Compound & Symmetry & Method & Calculated max. energy gap near EF [eV] & Calculated energy gap between occupied and unoccupied states [eV] \\
\hline
Al15GeC8O8 & R-3m & r2SCAN & 0.907 & 0.000 \\